According to r2SCAN+rVV10, BeGe2P2 (space group No. 141) has a volume of 18.4 A^3/atom.

According to the RPA on the spins' coupling (on r2SCAN+U's orbitals), Ni2Fe6O15Te2 (space group No. 155) has a RPA energy gain of ferromagnetic over antiparallel alignment of -188 meV per magnetic atom.

At the r2SCAN meta-GGA level, the tungsten sulfide WS2 (space group No. 62) shows a ρ of 7.08 g/cm³, a decomposition energy ΔEd (compound minus competing phases) of 174 meV/atom, an E_coh per atom of 5.35 eV per atom and a DOS at the Fermi level of 0.35 per eV per atom. Experimentally, WS2 (C7, P63/mmc) has a density of 7.5 g/cm³. Experimentally, WS2 (P63/mmc) has a cohesive energy of 5.71 eV per atom (heats of formation).

At the r2SCAN meta-GGA level, Nb3N (space group Cmcm) shows a formation enthalpy of -0.42 eV per atom.

According to r2SCAN+rVV10, the zirconium platinum antimonide Zr2PtSb4 (space group No. 11) has a decomposition energy ΔEd (compound minus competing phases) of 90 meV/atom and a DOS at the Fermi level of 0.40 per eV per atom.

At the r2SCAN meta-GGA level, the chromium tantalum nitride CrTa17N9 (space group No. 1) shows a formation enthalpy of -0.92 eV per atom.

According to r2SCAN meta-GGA, LiBe2BO4 (space group I-4) has a calculated band gap of 7.51 eV.

According to r2SCAN+DMFT at 600 K, K2V2S5 (space group C2/c) (double counting: following, bands: r2scan, kelvin: 600) has a share of the density of states projected onto magnetic ions at the poorer edge of that gap of 0.00 %.